r2SCAN+rVV10 run on Sn2Hg3K2 [R-3m, rhombohedral], (10-11)-oriented surface finished: surface formation energy = 0.34 J m⁻²
DFT-r2SCAN run on Sn2Fe4NbTi [P4/mmm, tetragonal], (201)-oriented surface finished: surface formation energy = 1.93 J m⁻²